First-principles data

compound, symmetry, case, functional, remark, result
Ag2CoIn3Sn2, Pm, -, TPSS, doubtful: it includes the strain energy of another functional's geometry, formation energy per atom 0.10 eV per atom
Bi2Te2Se, -, "free-standing 2D crystal, biaxially strained in plane by +0.8%", PBEsol, -, mean nearest-neighbor separation 3.044 Å; separation of the outermost nuclei along the surface normal 7.143 Å; minimum first-shell distance around Te 3.035 Å; maximum distance from Te to its first-shell neighbors 3.035 Å
Na2Pd3Ni3Ge4, P6/mmm, uniaxially strained by -1% along [0001], PBE, -, ⟨ε⊥⟩ 0.528 %
Te2MoO9, Cmmm, -, PW91, -, calculated lowest direct band-gap energy E_dir 1.361 eV